ZnAl10O16 in R3m by HSE06 => computed band gap 6.42 eV
Be2Ge2AsP3 in C2 by HSE06 => computed band gap 1.47 eV
Cs2SnO2 in P-1 by HSE06 => computed band gap 2.30 eV
thallium tungstate in C2 by DD-RSH-CAM with spin-orbit coupling => computed band gap 4.69 eV
BaMnAsF in P4/nmm by HSE06 => computed band gap 1.86 eV
La2B4O9 in P-1 by DD-RSH-CAM with spin-orbit coupling => computed band gap 8.78 eV
wurtzite beryllium telluride by HSE06 => computed band gap 2.89 eV [measured: BeTe (zinc blende, F-43m): band gap = 2.8 eV (300 K, indirect, optical reflection)]
β-tin monosulfide by HSE06 => computed band gap 0.67 eV [measured: SnS (orthorhombic distorted rocksalt): band gap = 1.1 eV]
chromia in R-3c by r2SCAN+U => computed band gap 3.03 eV [measured: band gap = 3.5 eV (eskolaite)]
Ag2MgGeSe4 in Pc by r2SCANh => computed band gap 1.77 eV
Ba2LaTaO6 in C2/m by r2SCAN0 => computed band gap 6.24 eV
Ca2(CN2)F2 in P-3m1 by HSE06 => computed band gap 5.44 eV